Simulation summary

Q: What does binary-encounter-Bethe (BEB) theory on G0W0 levels//ωB97X-D3(BJ) give for gaseous Hf(allyl)(NMe2)3 (name: (allyl)tris(dimethylamido)hafnium) (remark: not checked against measurements)?
A: The σ_max (total electron-impact ionization) is 40.6 Å² and the incident electron energy at maximum ionization cross section is 71 eV.

Q: What does binary-encounter-Bethe (BEB) theory on G0W0 levels//ωB97X-D3(BJ) give for gaseous SbH2I (name: dihydridoiodoantimony) (remark: this method missed its lab check)?
A: The σ_max (total electron-impact ionization) is 11.6 Å².

Q: What does binary-encounter-Bethe (BEB) theory on G0W0 levels//ωB97X-D3(BJ) give for gaseous MoCl5(NHMe2) (name: pentachloro(dimethylamine)molybdenum) (remark: not checked against measurements)?
A: The σ_max (total electron-impact ionization) is 31.5 Å² and the incident electron energy at maximum ionization cross section is 70 eV.

Q: What does binary-encounter-Bethe (BEB) theory on G0W0 levels//ωB97X-D3(BJ) give for gaseous GaMe2(SH) (name: dimethyl(sulfanyl)gallium) (remark: this method missed its lab check)?
A: The σ_max (total electron-impact ionization) is 13.9 Å².

Q: What does binary-encounter-Bethe (BEB) theory on G0W0 levels//ωB97X-D3(BJ) give for gaseous SiBr2I2 (name: dibromodiiodosilane) (remark: this method missed its lab check)?
A: The σ_max (total electron-impact ionization) is 22.2 Å².

Q: What does binary-encounter-Bethe (BEB) theory on G0W0 levels//ωB97X-D3(BJ) give for gaseous Pd(PF3) (name: (trifluorophosphine)palladium) (remark: not checked against measurements)?
A: The σ_max (total electron-impact ionization) is 13.2 Å² and the incident electron energy at maximum ionization cross section is 92 eV.

Task: estimate the binary-encounter-Bethe (BEB) theory on G0W0 levels//ωB97X-D3(BJ) result for gaseous Rh(acac)(CO) (name: (acetylacetonato)(carbonyl)rhodium) (remark: not checked against measurements).
Answer: σ_max (total electron-impact ionization) 26.2 Å² and incident electron energy at maximum ionization cross section 80 eV

Task: estimate the binary-encounter-Bethe (BEB) theory on Hartree-Fock orbitals with an ωB97M-V threshold result for gaseous AlMe2(iPr) (name: isopropyldimethylaluminium) (remark: this method missed its lab check).
Answer: σ_max (total electron-impact ionization) 17.5 Å²